Simulation summary

CaSrRu2O6 in Fm-3m by BLYP => DOS within ~0.2 eV of EF 0.460 states/eV per atom, spin polarization around the Fermi energy 4.42 %, max. atomic spin moment ms 1.113 μB
ordered Zr₀.₂₅Ti₀.₇₅Si₀.₇₅Ge₀.₂₅ in No. 6, (001)-plane biaxial strain: -4.5% by r²SCAN => DOS within ~0.2 eV of EF 0.368 states/eV per atom
NiCoPd₂Ge₂Si₂ in No. 6 by LAK => DOS within ~0.2 eV of EF 0.260 states/eV per atom
VTiO₄ in No. 65 by PBEsol => DOS within ~0.2 eV of EF 0.484 states/eV per atom, spin polarization around the Fermi energy 99.04 %, max. atomic spin moment ms 0.923 μB
ReMoSe₄, isolated sheet by WC => DOS within ~0.2 eV of EF 0.478 states/eV per atom
B2 RuNb by rVV10 => DOS within ~0.2 eV of EF 1.664 states/eV per atom, average vF 3.055 10⁵ m/s
NiPdPtMn in No. 47 by PBEsol => DOS within ~0.2 eV of EF 0.953 states/eV per atom, average vF 3.166 10⁵ m/s, spin polarization around the Fermi energy 7.84 %, max. atomic spin moment ms 3.493 μB
NiRhFe₂ in No. 123 by WC => DOS within ~0.2 eV of EF 1.020 states/eV per atom, spin polarization around the Fermi energy -72.01 %, max. atomic spin moment ms 3.177 μB
PtSn4-type Sn₄Ir, (001)-plane biaxial strain: +1.5% by PBEsol => DOS within ~0.2 eV of EF 0.399 states/eV per atom, ⟨σ∥⟩ (tension positive) 1.378 GPa
Hg2AsF in R3m, at 4 GPa by PBEsol => DOS within ~0.2 eV of EF 0.193 states/eV per atom, average vF 5.130 10⁵ m/s
InAu3 in Fm-3m by WC => DOS within ~0.2 eV of EF 0.283 states/eV per atom
ZrCu₂P₂ in No. 164, [0001] axis strained uniaxially by -2.4% by PBEsol => DOS within ~0.2 eV of EF 0.133 states/eV per atom, strain energy Es 5.580 meV per atom
AlIn₂NAs₂ in No. 44, strained +3.6% in shear between [001] and [010] by r²SCAN => DOS within ~0.2 eV of EF 0.047 states/eV per atom, strain energy Es 3.741 meV per atom, tangential stress 1.564 GPa
RuPBr in No. 187 by r²SCAN => DOS within ~0.2 eV of EF 0.541 states/eV per atom, spin polarization around the Fermi energy -23.52 %, max. atomic spin moment ms 3.010 μB
TiReS2Te2 in P-6m2, on the lattice of TaReS2Te2 by PBE => DOS within ~0.2 eV of EF 0.943 states/eV per atom
V2ZrTiS8, sheet by PBEsol => DOS within ~0.2 eV of EF 0.533 states/eV per atom, spin polarization around the Fermi energy 72.28 %, max. atomic spin moment ms 0.902 μB
rhombohedral antimony in No. 166, pressure: 4.5 GPa by PBE+D3(BJ) (remark: doubtful) => DOS within ~0.2 eV of EF 0.152 states/eV per atom
Te in Pm-3m by r²SCAN => DOS within ~0.2 eV of EF 0.562 states/eV per atom
molybdenum phosphide in No. 187, (0001)-plane biaxial strain: -2.4% by revPBE+SOC => DOS within ~0.2 eV of EF 0.359 states/eV per atom, average vF 6.633 10⁵ m/s
CdAgMg₂ in No. 225 by r²SCAN => DOS within ~0.2 eV of EF 0.253 states/eV per atom, average vF 13.53 10⁵ m/s
InLiO in P4/mmm, -0.75% biaxial strain in the (001) plane by LDA+SOC => DOS within ~0.2 eV of EF 0.158 states/eV per atom, average vF 7.431 10⁵ m/s
Nb₂Ta in No. 69 by PBE => DOS within ~0.2 eV of EF 1.461 states/eV per atom, average vF 4.630 10⁵ m/s
NiHfSi₂ in No. 123 by PBE => DOS within ~0.2 eV of EF 0.455 states/eV per atom, average vF 5.180 10⁵ m/s
CdRuPSb in R3m, on the lattice of CdRuPAs by PBE => DOS within ~0.2 eV of EF 0.613 states/eV per atom, average vF 5.215 10⁵ m/s